First-principles data

| formula | space group | experimental value | theory | result |
|---|---|---|---|---|
| rutile TiO₂ | P4₂/mnm, #136 | electronic permittivity = 7 (rutile) | r2SCAN with independent particles and HSE06's gap | V_d 15.9; difference in optical absorption threshold between polarizations 0.06 eV; high-frequency dielectric constant ε_∞ in the independent-particle approximation 5.99; theoretical maximum solar cell efficiency for a film 500 nm thick 0.3 %; absorption coefficient at 589 nm 0.00 per μm |
| AgCs₂SbSe₄ | P1̄, #2 | - | r2SCAN+rVV10 | formation energy -0.78 eV atom⁻¹ |
| TbPbF₅ | P3m1, #156 | - | DFT-r2SCAN | density 7.23 g/cc; E_hull (compound itself excluded from the hull) 116 meV atom⁻¹ |
| Mn₂MgCaO₄ | Pc, #7 | - | HSE06, on the structure from r2SCAN | ε_inf 3.42 |